Q: What does HSE06 hybrid DFT give for the Nb–Al complex (Nb_Hf–Al_Hf) in monoclinic HfO2 (charge +1, spin 1/2, about C1 symmetry, nucleus: O with 3 Hf at 2.03 to 2.16 Å, 2.94 Å from the atom with the most spin) (remark: a lower, rearranged state exists)?
A: The atomic p spin population ρp (PAW sphere) is 0.019 electrons.

Q: What does HSE06 hybrid DFT give for the vacancy–Ga complex (Vac_Al–Ga_Al) in corundum (Al2O3) (charge 0, spin 3/2, about C1 symmetry, nucleus: O with 3 Al at 1.87 to 1.94 Å, 3.23 Å from the atom with the most spin) (remark: a state with opposed spins is lower; the ground state is unsure)?
A: The atomic p spin population ρp (PAW sphere) is 0.640 electrons.

Task: estimate the HSE06 hybrid DFT result for the N–Hf complex (N_O–Hf_Si) in alpha-quartz SiO2 (charge +1, spin 1, about C1 symmetry, nucleus: O with 1 Si at 1.62 Å and 1 Hf at 1.91 Å, 2.73 Å from the atom with the most spin).
Answer: atomic p spin population ρp (PAW sphere) 0.033 electrons

Task: estimate the HSE06 hybrid DFT result for the Si–N complex (Si_Hf–N_O) in hafnon (HfSiO4) (charge 0, spin 1/2, about Cs symmetry, nucleus: N with 2 Si at 1.78 to 1.93 Å and 1 Hf at 2.41 Å, part of the defect and with the most spin).
Answer: atomic p spin population ρp (PAW sphere) 0.567 electrons

Q: What does HSE06 hybrid DFT give for the Ti–Sc complex (Ti_Al–Sc_Al) in w-AlN (charge 0, spin 1/2, about Cs symmetry, nucleus: N with 2 Al at 1.85 Å, 1 Sc at 2.03 Å and 1 Ti at 2.03 Å, 2.03 Å from the atom with the most spin)?
A: The atomic p spin population ρp (PAW sphere) is 0.003 electrons.

Q: What does HSE06 hybrid DFT give for the Ti–Mg complex (Ti_Hf–Mg_Hf) in ordered Hf0.5Zr0.5O2 in Pc, no. 7 (polar orthorhombic phase, Hf and Zr in alternate (001) planes, charge -1, spin 1/2, about C1 symmetry, nucleus: O with 1 Ti at 1.78 Å, 1 Zr at 2.22 Å and 1 Mg at 2.34 Å, 2.71 Å from the atom with the most spin) (remark: this charge is never the stable one)?
A: The atomic p spin population ρp (PAW sphere) is 0.021 electrons.

Task: estimate the HSE06 hybrid DFT result for N on B's site next to a vacancy of B in h-BN in P63/mmc (at the measured lattice, charge -2, spin 1/2, about C1 symmetry, nucleus: N with 3 B at 1.43 to 1.46 Å, 2.85 Å from the atom with the most spin).
Answer: atomic p spin population ρp (PAW sphere) 0.020 electrons

Task: estimate the HSE06 hybrid DFT result for F on O's site next to F on O's site in Si2N2O in Cmc21 (charge -1, spin 1/2, about Cs symmetry, nucleus: N with 3 Si at 1.71 to 1.80 Å, 1.8 Å from the atom with the most spin, mean of 2 alike) (remark: this charge is never the stable one).
Answer: atomic p spin population ρp (PAW sphere) 0.025 electrons

Task: estimate the HSE06 hybrid DFT result for the Si–C complex (Si_Zr–C_O) in baddeleyite (ZrO2) (charge -1, spin 1/2, on the O site with 4 Zr at a mean 2.21 Å, about C1 symmetry, nucleus: O with 3 Zr at 2.03 to 2.13 Å, 2.71 Å from the atom with the most spin) (remark: this charge is never the stable one).
Answer: atomic p spin population ρp (PAW sphere) 0.010 electrons

Task: estimate the HSE06 hybrid DFT result for the Fe–Be complex (Fe_Ga–Be_Ga) in wurtzite GaN in P6_3mc, no. 186 (charge 0, spin 3, about C1 symmetry, nucleus: N with 3 Ga at 1.94 Å, 3.83 Å from the atom with the most spin) (remark: a state with opposed spins is lower; not HSE06's ground state).
Answer: atomic p spin population ρp (PAW sphere) 0.516 electrons